{"formula": "LiMgScBr6", "sg": "P-31c", "xc": "r2SCAN+rVV10 shifted to the HSE06 gap", "refractive index for 589 nm light polarised normal to the c axis": 1.98, "refractive index along the c axis at 589 nm": 1.96}
{"formula": "tetragonal SnZn4Pt15", "sg": "P4/mmm", "xc": "DFT-r2SCAN", "L*": 84, "color coordinate a*": -2, "b* value": 2, "colour coordinate C* (CIELAB)": 3}
{"formula": "tetragonal SnZn2Hf", "sg": "P4/mmm", "xc": "DFT-r2SCAN", "unscreened Drude plasma frequency ħω_p [eV]": 5.94, "smallest principal Drude plasma energy ħω_p [eV]": 5.82, "energy of the lowest-lying plasmon [eV]": 14.95, "αs (opaque sample) [%]": 42, "T_lum (film thickness 10 nm) [%]": 17, "hyperbolic window width [eV]": 0.00}
{"formula": "orthorhombic CdNiZr", "sg": "Cmcm", "xc": "DFT-r2SCAN", "Zr 4d partial density of states at the Fermi level per eV per Zr atom": 0.57, "Ni 3d partial density of states at the Fermi level per eV per Ni atom": 0.23, "Cd 4d partial density of states at the Fermi level per eV per Cd atom": 0.005}